[r2SCAN] GaZnCr₄N₂ (space group #187): average volume per atom = 11.6 Å³ per atom